With r2SCAN, we obtain for the (110) facet of tetragonal Hf2NiAg3 [P4mm] (9.7 Å film) (remark: doubtful: it includes the strain energy of another functional's geometry) a surface energy per unit area of 1.49 J m⁻².
With r2SCAN, we obtain for a neutral vanadium vacancy defect in rhombohedral VMoF6 [R-3] (32-atom cell) a total spin moment m_s of the cell of 15 μB and a highest spin magnetic moment among all atomic sites of 1.898 μB.